First-principles data

Within r2SCAN molecular dynamics, the recoil ejection of F from the surface of fluorine-modified monoclinic HfO2(-111) (formerly bare, O substituted by 2 F, 0.8 per nm²) (PKA: outermost F with 3 F–Hf bonds to the surface, E_PKA = 7.889 eV, direction: outward normal, cell: 1.31 nm², temperature: 0 K, one trajectory) is found to have a sphere-integrated magnetic moment on the F after 6.15 fs of 0.00 μ_B, a sphere-integrated magnetic moment on the F after 12.93 fs of 0.00 μ_B, a sphere-integrated magnetic moment on the F after 19.24 fs of 0.00 μ_B, a sphere-integrated magnetic moment on the F after 27.68 fs of 0.00 μ_B, a sphere-integrated magnetic moment on the F after 37.01 fs of 0.00 μ_B and a sphere-integrated magnetic moment on the F after 45.41 fs of 0.00 μ_B.